DFT results

When an O atom (bonded to 1 In, 1 Ga and 2 Zn; 3.27 Å from the defect) at interstitial H (charge -1; as a hydroxyl; nearest metals Ga at 2.5 Å, In at 2.6 Å, In at 2.8 Å, In at 2.8 Å and In at 3.1 Å) in amorphous InGaZnO4 of low density (5.24 g/cm³) is calculated with DFT (r2SCAN) (remark: such values missed their lab check; a learned potential made the glass; metals trap two of the electrons, and in HSE06 such forms are almost never as stable as charge +1), the NQCC C_Q for ¹⁷O is -2.16 MHz and the asymmetry parameter of the nuclear quadrupole interaction is 0.67.